Simulation summary

GGA-PBEsol predicts that Co incorporated on the Ni sublattice (CoNi) in hexagonal nickel nitride (space group P6322) (1 in 18) has a substitutional energy of 0.10 eV.
r²SCAN predicts that Hg incorporated on the Cd sublattice (HgCd) in cubic Rb2MgCdF6 (space group Fm-3m) (1 in 4) has a substitutional energy of 2.77 eV.
r²SCAN gives As substituting for Ge in BaIrGe (space group P4/nmm) (1 in 16) a substitutional energy of -0.43 eV.
LDA gives P incorporated on the O sublattice (PO) (next to 1 Ga) in monoclinic Ca2MnGaO5 (space group Cm) (1 in 20) (remark: doubtful: it includes the strain energy of another functional's geometry) a substitutional energy of 5.15 eV.
r2SCAN+D3(BJ) predicts that Si incorporated on the Sb sublattice (SiSb) (next to 4 Se and 2 Te) in triclinic Bi4Sb2Se4Te5 (space group P1) (1 in 4) has a substitutional energy of 0.72 eV.
r²SCAN gives Co incorporated on the Zn sublattice (CoZn) (site 2 of 3) in zinc silicate-V (1 in 8) a substitutional energy of 0.92 eV.
SevenNet-0 (machine-learned potential) predicts that N incorporated on the O sublattice (NO) (site 1 of 2) in orthorhombic KSrNb2O6 (space group Cmmm) (1 in 18) has a substitutional energy of 2.89 eV.
PET-OMat-S (machine-learned potential) predicts that Pt substituting for Co (3-fold site) in Co2AgAl4 (space group R3m) (1 in 8) has a substitutional energy of -1.41 eV.